When a C atom (in C4H8O; bonded to 3 H and C) of reacted butanal (turned into C5H11O (with CH3 from the slab, on Si)) on amorphous SiO2 surface at a coverage of 4.1 Si-CH3 groups per nm² (coverage 0.69 per nm²) is calculated with HSE06 ΔSCF on r2SCAN+rVV10 geometries (remark: not checked against measurements; one small patch, and a learned potential made the glass; other products may be lower), the core-level C 1s binding-energy shift (relative to C bonded to 3 H and C in gaseous butanal) is -1.05 eV.